crystal & space group & system & method & Bader charge of Ta (ground state) [e] \\
\hline
HfZrO4 & Pc, No. 7 & substitutional Ta impurity at the Hf site complexed with an interstitial H atom (Ta_Hf–H_i), polar orthorhombic phase, Hf and Zr in alternate (001) planes, charge -2, atom: Ta with 1 H at 1.79 Å and 6 O at 2.07 to 2.27 Å, part of the defect & r2SCAN & 2.17 \\
monoclinic HfO2 & - & substitutional In impurity at the Hf site complexed with a substitutional Ta impurity at the Hf site (In_Hf–Ta_Hf), charge 0, atom: Ta with 7 O at 1.93 to 2.22 Å, part of the defect & r2SCAN & 2.93 \\